formula & space group & theory & result \\
\hline
SiHF$_{3}$ & R3m, No. 160 & HSE06 & calculated band gap 10.44 eV \\
Co$_{4}$Ca$_{3}$Ge$_{4}$ & I$\bar{4}$3m, No. 217 & r²SCAN & volume 17.2 Å³/atom \\